Computed values

hybrid DFT (HSE06) predicts that a Mn dopant on a Pt site (MnPt) (site 1 of 3) in Sr$_{2}$Pt$_{4}$Zn$_{3}$Ga (C222) (1 out of 12) has a density of states within about 0.4 eV of the Fermi energy of 0.332 states/eV per atom, a degree of spin polarisation around E$_{F}$ of -2.99 %, a total magnetic moment per cell of 4.356 Bohr magnetons and a maximum local spin moment of 4.476 Bohr magnetons.
hybrid DFT (HSE06) gives a neutral Ar interstitial defect ($\mathrm{Ar_{i}}$) in La$_{3}$Ru$_{2}$ (R-3c) (calculated in a cell of 30 atoms) (remark: doubtful: the cells may differ in a second way, such as a distortion that only some of them made, so their differences needn't come from the stated change) a density of states within about 0.4 eV of the Fermi energy of 0.447 states/eV per atom.
DFT (r2SCAN) gives a neutral Pd-on-Ga antisite (PdGa) in PdGa$_{4}$Al (I4/mcm) (calculated in a cell of 24 atoms) a density of states within about 0.4 eV of the Fermi energy of 0.303 states/eV per atom.
BEEF-vdW gives Ti$_{5}$O (C2/c) a density of states within about 0.4 eV of the Fermi energy of 0.902 states/eV per atom.
DFT-PBEsol gives a Pb dopant on a Bi site (PbBi) in AgBiSTe (P4/nmm) (1 out of 8) a density of states within about 0.4 eV of the Fermi energy of 0.371 states/eV per atom.
LAK predicts that ZrTa3C4 (R-3m) has a density of states within about 0.4 eV of the Fermi energy of 0.273 states/eV per atom.
BEEF-vdW predicts that a neutral As vacancy (site 3 of 3) in Ga7AlN5As3 (Cm) (32-atom cell) has a density of states within about 0.4 eV of the Fermi energy of 0.132 states/eV per atom.
DFT (r2SCAN) gives MnIr$_{2}$Al$_{3}$ (P4/mmm) a density of states within about 0.4 eV of the Fermi energy of 0.301 states/eV per atom, a degree of spin polarisation around E$_{F}$ of -19.25 % and a maximum local spin moment of 3.026 Bohr magnetons.